| Compound | Space group | Case | Functional | Remark | Surface energy [J/m²] |
|---|---|---|---|---|---|
| (0 1 0)-oriented Nb2O5 surface | C2, #5 | - | r²SCAN | perhaps lowered by a distortion | 0.77 |
| Gd6IrO12 | R-3 | (21-31) surface | r²SCAN | - | 1.03 |
| (0 0 1)-oriented Ti3Ta2C4 surface | C2/m, #12 | - | r²SCAN | - | 2.70 |
| Bi3O3S | R-3 | (11-23) surface | r²SCAN | perhaps lowered by a distortion | 0.26 |